First-principles data

TiN(111), with a full layer of O in the places of the next N, and H on one O in three, reaction O-H* + Ru(C6H6)(chd) → O-Ru(C6H6)(chd·H)* (Ru(C6H6)(chd) = (benzene)(1,3-cyclohexadiene)ruthenium), 0.93 nm² cell / r2SCAN+rVV10 (remark: this method missed its lab check on barriers; a lower path may exist; the saddle may be that of another motion) / transition-state energy relative to the adsorbed state 1.60 eV / ΔE‡ relative to the separated reactants 0.64 eV